Computed values

When Al(CH3CH(CH2)CH3)3 adsorbed on Al-terminated RuAl(100) precovered with 13.6 O per nm² (1.61 nm² cell) is calculated with rev-vdW-DF2 (remark: the surface itself rearranges; the layer rearranges into a lower form than its reference; an adsorbed state may be short-lived; the search may have missed a lower arrangement of the layer; may include a further rebuilding of the surface), the longest Al-C bond length within the adsorbate is 2.07 Å and the longest C-C bond length within the adsorbate is 1.55 Å.